First-principles data

With DFT-PBEsol, we obtain for a Te-for-Br substitution (TeBr) in matlockite-type BrFSr (substituted fraction x = 1/8) a net spin magnetization integrated over the cell of 1 μ_B and a largest atomic spin magnetic moment of 0.511 μ_B.
Calculations on AlB2-type VB2 (P6/mmm) with DFT-PBE yield a mean density of states in a window of roughly ±0.4 eV centred on EF of 0.407 states/eV per atom.
Calculations on a (11-20)-oriented rhombohedral Au2MgPbSn2 surface (R3m, #160) (d_slab = 6.9 Å) with DFT-r2SCAN yield a workfunction of 4.14 eV.
With DFT-r2SCAN, we obtain for a neutral Sc-on-Ba antisite in Ba2ScTaO6 (P4/mmm) (30-atom cell, from the pure elements) an E_form of 0.89 eV.
Calculations on monoclinic GaLiSSe (Cm, #8) with DFT-PBEsol yield a bulk modulus K of 40 GPa.
Calculations on a (100)-oriented tetragonal BrClTi surface (P4/nmm, #129) (d_slab = 8.8 Å) with SevenNet-l3i5 (machine-learned potential) yield a surface energy of -0.29 J/m^2.
Calculations on S substituting for As (site 6 of 7) in In4Al4As7Sb (Pm) (1 in 14) with SevenNet-l3i5 (machine-learned potential) yield a ΔE_sub of -0.51 eV.
With DFT-PBEsol, we obtain for the (001) surface of Li4NF (I41/a) (4.9 Å film) a calculated band gap of 0.83 eV.
Calculations on a (11-20)-oriented rhombohedral Hf3N2 surface (R3m, #160) (d_slab = 6.4 Å) with DFT-PBE yield a surface energy of 2.21 J/m^2.
Calculations on a Cl-for-O substitution (ClO) (site 2 of 3) in orthorhombic HfO8Ti3 (C222, #21) (substituted fraction x = 1/24) with DFT (LDA) (remark: doubtful: it includes the strain energy of another functional's geometry) yield a ΔE_sub of 3.15 eV.
Calculations on the (010) surface of BaAu2PbO4 (C2/m) (9.5 Å film) with DFT-PBE yield a mean NN distance of 2.091 Å, a height difference between the highest and lowest nuclei in the film of 7.722 Å and a minimum distance between any two atoms of 1.947 Å.
With PBE+D3(BJ), we obtain for a sheet of Sb2S3 (C2/m) (2 layers) a cleaving energy of 0.32 J/m^2.